DFT results

Formula; Symmetry; Case; Functional; Remark; Result
adatom of lithium on the L12 Al3Li(111) surface terminated by both aluminum and lithium; -; top atoms shifted to the lowest form found in the cut's own cell; DFT (r2SCAN); "not checked against measurements; this form of the face wouldn't be stable in equilibrium"; effective formation energy (against the bulk, stoichiometric crystal at 300 °C) 0.10 eV
wurtzite AlN co-doped with In (12.5% of cation sites) and Gd (12.5% of cation sites); -; stress-free, one quasi-random Al36In6Gd6N48 cell; hybrid DFT (HSE06); -; "static permittivity perpendicular to c (at fixed strain) 9.30; static permittivity along c (at fixed strain) 11.33"
otherwise H-saturated Si(001)(2×1) containing rebonded SB steps; -; reaction Br* + H* → HBr(g) (recombinative desorption) at the two atoms of the upper terrace's last dimer (Ge-Br and Ge-H), 4.73 nm² cell; transition-state theory on RPBE//r2SCAN+rVV10; "r2SCAN+rVV10 missed its lab check on barriers; a lower path may exist; the products lie above the transition state; the saddle may be that of another motion"; "log10 of the rate constant of crossing the barrier in s⁻¹ (400 °C) 1.5; log10 of the rate constant of crossing the barrier in s⁻¹ (600 °C) 4.5; log10 of the rate constant of crossing the barrier in s⁻¹ (800 °C) 6.3; log10 of the rate constant of crossing the barrier in s⁻¹ (1000 °C) 7.6"
fluorosilicate glass (SiOF) with 7% F (modelled as Si36F8O68); -; one NH3 molecule; transition-state theory on rev-vdW-DF2 on r2SCAN+rVV10 geometries; "not checked against measurements; the glass is a bond-switching model; may hold only below about 10^5 Pa; uncertain by an order of magnitude or more; a real film may be far more permeable; in some cells a lower path may be missing"; log10 of the permeability in mol/(m s Pa) (dilute gas, 25 °C, median over 5 cells) -21.5
amorphous silicon oxycarbide with 9% C and no H (modelled as Si42C10O64); -; one N2 molecule, at one cell's bottleneck, in a ring of 9 Si and 9 O atoms, centred 2.44 Å from the nearest atom of the undisturbed glass, closest contact N to O 2.56 Å; PBE0-D3(BJ) on r2SCAN+rVV10 geometries; "not checked against measurements; the glass is a bond-switching model; for the intact gas, which may also react with the glass"; "barrier to permeation (highest point of the easiest path through the glass, relative to the free gas) 0.32 eV; barrier to diffusion (highest point of the easiest path through the glass, relative to the lowest site) 0.62 eV"
(2×1)-reconstructed Si(100) surface with one H per dimer atom, to which 2.5 HCl per nm² are then added; -; recoil ejection of H from the surface, kick along the outward normal to the H atom, which has 1 H-Si bond to the surface and lies 0.32 Å below the highest atom, 1.18 nm² cell at 0 K, one trajectory after a recoil of 4.171 eV; r2SCAN molecular dynamics; -; "rise of the H (at 1.96 fs) 0.54 Å; rise of the H (at 4.27 fs) 1.06 Å; rise of the H (at 7.42 fs) 1.55 Å; rise of the H (at 11.76 fs) 2.00 Å; rise of the H (at 19.39 fs) 2.57 Å"
amorphous In-Ga-Zn-O (In:Ga:Zn = 3:1:1); -; "O atom (bonded to 3 In and 1 Zn; 3.06 Å from the defect) at interstitial H (charge -1; as H on metal; nearest metals In at 1.8 Å, Ga at 1.9 Å, In at 2.8 Å, In at 3.0 Å and In at 3.2 Å)"; DFT (r2SCAN); "such values missed their lab check; a learned potential made the glass; usually not the lowest form at this charge"; "quadrupole coupling C_Q of ¹⁷O -2.18 MHz; field-gradient asymmetry η 0.73"
L10 TiAl(101) / 7 atomic planes of Ta-terminated rock-salt TaN(111) / L10 TiAl(101) junction; -; listed from the bottom up, matched at 8:13:8 surface cells, strained by up to 1.2%, each crystal's close-packed rows turned from the last one's by 14° then 14°, the two leads aligned; r2SCAN + Landauer transport; "this method missed its lab check on sharp joins of pure metals; an idealized interface; may not be converged; its magnetic state is unsure; a lower electronic state may exist"; "specific resistance 4.79 fΩ m²; mean electron reflection probability (incident from the lower TiAl) 77.8 %; mean electron reflection probability (incident from the upper TiAl) 61.6 %; Landauer conductance per area 0.1456 ×10¹⁵ S/m²"
bare RuAl(110); -; "surface Ru atom (bonded to H, 6 Al and 4 Ru; 0.1 Å above the adsorbate-free surface's top heavy atom) beside reacted EtSH (split into C2H5S (on Ru) and H (on Ru)), coverage 1.00 per nm²"; r2SCAN ΔSCF on r2SCAN+rVV10 geometries; "its lab check passed, but had no case like this; its calibration, in a metal, may not carry over; other products may be lower"; core-level Ru 3d5/2 binding energy (from the Fermi level, calibrated to one measured line) 278.62 eV
reaction Mo((CH3)3CN)N* → MoN* + (CH3)3CN* on Mo/N-terminated β-Mo2N(001); -; -; harmonic transition-state theory on rev-vdW-DF2; "this method missed its lab check on barriers; the program warned about an electronic state"; "log10 of the forward rate constant in s⁻¹ (200 °C) 2.7; log10 of the forward rate constant in s⁻¹ (300 °C) 4.4; log10 of the forward rate constant in s⁻¹ (400 °C) 5.6"
DB_Ge (Ge2O back-bond configuration) with added F near the Al2O3/Ge(001) interface; -; 0.2 Å into the Ge from interface 2, the lower (001) face of Ge against Al2O3; hybrid DFT (HSE06); "one site in one model; the site was built around H, so may be tight; a lower structure may be missing; not checked against measurements"; "binding energy (positive if bound) relative to interstitial F 7.1 Å into the Ge (Fermi level at the VBM of Ge) 1.41 eV; binding energy (positive if bound) relative to interstitial F 7.1 Å into the Ge (Fermi level at mid-gap of Ge) 1.36 eV; binding energy (positive if bound) relative to interstitial F 7.1 Å into the Ge (Fermi level at the CBM of Ge) 0.69 eV"
bare bixbyite In2O3(111); -; "S atom (in C2H5S; bonded to C, and to 2 In of the surface) of reacted EtSH (split into C2H5S (on In) and H (on O)), coverage 0.56 per nm²"; PBEsol ΔSCF on r2SCAN+rVV10 geometries; "its lab check passed, but had no case like this; other products may be lower"; core-level S 2p3/2 binding energy (from the vacuum level of the adsorbate-free surface, calibrated to one measured line) 167.17 eV
organosilicate glass (SiCOH) with CH2 as a quarter of its bridges (modelled as Si32C16O48H32); -; one H2O molecule, at one cell's lowest site, centred 2.35 Å from the nearest atom of the undisturbed glass, closest contact H to O 2.20 Å, at rest; r2SCAN+rVV10; the glass is a bond-switching model; "harmonic wavenumber of the guest with the glass held still (7th highest mode) 150 cm-1; harmonic wavenumber of the guest with the glass held still (8th highest mode) 80 cm-1; harmonic wavenumber of the guest with the glass held still (9th highest mode) 60 cm-1"
the gas-phase dissociative electron attachment e⁻ + SiF(NH2)2 → SiF(NH2) + NH2⁻; -; -; B2GP-PLYP-D3(BJ)//ωB97X-D3(BJ); not checked against measurements; thermochemical threshold energy at 0 K 1.86 eV
Hf2Pd; I4/mmm; r2SCAN structure; DFT-PBEsol; -; "ballistic conductance per area (across the (001) plane) 0.597 ×10¹⁵ S/m²; ballistic conductance per area (across the (100) plane) 0.622 ×10¹⁵ S/m²; ballistic conductance per area (across the (110) plane) 0.603 ×10¹⁵ S/m²; ballistic conductance per area (across the (101) plane) 0.620 ×10¹⁵ S/m²; ballistic conductance per area (across the (111) plane) 0.608 ×10¹⁵ S/m²"
CHOH(ads) → CH(ads) + OH(ads) on mixed-terminated (Ni/Si) NiSi(111); -; -; harmonic transition-state theory on RPBE//rev-vdW-DF2; -; "log10 of the forward rate constant in s⁻¹ (200 °C) 12.4; log10 of the forward rate constant in s⁻¹ (300 °C) 12.6; log10 of the forward rate constant in s⁻¹ (400 °C) 12.7; log10 of the backward rate constant in s⁻¹ (300 °C, per site at unit coverages) -4.2"
a-Ga2O3; -; O atom (bonded to 3 Ga at 1.87 to 1.92 Å), defect-free, quenched sample 3; r2SCAN with semicore states; "such values missed their lab check; a learned potential made the glass"; quadrupole coupling C_Q of ¹⁷O 4.30 MHz
amorphous In-Ga-Zn-O (In:Ga:Zn = 2:1:1); -; "O atom (bonded to 2 In and 2 Ga; to 1 In and 2 Ga without the defect; 3.10 Å from the defect) at an O vacancy holding two H (charge +2; as one H on metal and a hydroxyl; the missing O was bonded to 1 In, 1 Ga and 2 Zn; nearest metals In at 1.8 Å, Zn at 2.0 Å, Zn at 2.2 Å, Ga at 2.4 Å and Zn at 3.6 Å)"; DFT (r2SCAN); "not checked against measurements; a learned potential made the glass; without the cell's charged background, about 0.2 eV higher per unit of positive charge; with the core hole its sign may differ"; "initial-state O 1s binding-energy shift (relative to its element's mean in the defect-free film) -0.05 eV; initial-state O 1s binding-energy shift (relative to the same atom without the defect) 0.04 eV"
Hf5Rh2In4; Pbam; r2SCAN structure, axes c < a < b; HSE06 + Boltzmann transport with a constant mean free path; not checked against measurements; "transverse orbital magnetoresistance Δρ/ρ (averaged over three axes, with field times mean free path at 100 T nm) 4.7 %; transverse orbital magnetoresistance Δρ/ρ (averaged over three axes, with field times mean free path at 1000 T nm) 110 %; longitudinal orbital magnetoresistance Δρ/ρ (averaged over three axes, with field times mean free path at 100 T nm) 1.6 %; longitudinal orbital magnetoresistance Δρ/ρ (averaged over three axes, with field times mean free path at 1000 T nm) 19 %"
TaN (tantalum(III) nitride); P-6m2; Ag-on-Ta substitution, rich limits set by the pure elements or spontaneous vacancies, ignoring other compounds; DFT (r2SCAN); not checked against measurements; "solution energy (Ta-rich, Ag from bulk Ag) 5.36 eV; solution energy (N-rich, Ag from bulk Ag) 2.70 eV"
gas-phase reaction MoCl5 + cyclo[CH2SiH2CH2SiH2] → Mo(CH2SiH2CH2SiH2Cl)Cl4; -; "second reactant: a molecular model of a carbosilane ring of two Si; surface modeled: a low-k organosilicate"; PW6B95-D3(BJ)//ωB97X-D3(BJ); not checked against measurements; reaction enthalpy at 298 K -122.1 kJ/mol
hydroxylated α-Al2O3(0001), with 15.3 bridging OH per nm²; -; "band of the O-H stretch of hydrogen-bonded OH bonded to two Al (the lower in wavenumber of 2 such; one mode per cell) at the reacting site after the step O-H* + Hf(OMe)4 → O-Hf(OMe)3* + MeOH, 1.4 nm² cell"; rev-vdW-DF2; "not checked against measurements; the product may have lower forms"; infrared intensity (per cell, field normal to the surface) 270 km/mol
4-atom Ag cluster on bare W-terminated WC(0001); -; lowest heaped or upright form; r2SCAN+rVV10; -; "shortest Ag-Ag distance within the cluster 2.73 Å; shortest distance to a surface W atom 2.78 Å; net Bader charge on the cluster -0.69 e; net Hirshfeld spin moment on the cluster 0.0 μB; adhesion energy against the free cluster frozen in this shape (positive if bound) 7.77 eV"
clean Cu(111); -; "reaction [C4H10O3P]* + MoO2Cl2 → Cl* + [C4H10O3P]MoO2Cl* at a full inhibitor layer of butylphosphonic acid (bound by BuPO3H2 → PC4H10O3* + ½ H2; 5.4 per nm²), less one molecule per cell,, 1.48 nm² cell, gas at 10 Pa"; transition-state theory on r2SCAN+rVV10; "not checked against measurements; from a constrained structure, not a true saddle; the reference layer relaxed to a lower form; the top may be a constrained point on the way into the layer; with estimated vibrations"; "Arrhenius activation energy of the reaction from the adsorbed state (400 °C) 0.47 eV; log10 of the prefactor of the reaction from the adsorbed state in s⁻¹ (400 °C) 12.2; log10 of the rate constant of the reaction from the adsorbed state in s⁻¹ (400 °C) 8.7; log10 of the reverse rate constant in s⁻¹ (400 °C) 5.6; log10 of the forward rate per site in s⁻¹, ignoring the reverse reaction (400 °C) -0.6"